Simulation summary

crystal	symmetry	functional	HSE06 electron DOS mass [m_0]
GaPO4	C2221	HSE06 with spin-orbit coupling where it matters, at 300 K	0.52
Mg2Ge2AsP3	C2	HSE06 with spin-orbit coupling where it matters, at 300 K	0.46
BaGe2	Pnma	HSE06 with spin-orbit coupling where it matters, at 300 K	0.78
zinc-blende GaN	F-43m	HSE06 with spin-orbit coupling where it matters, at 300 K	0.20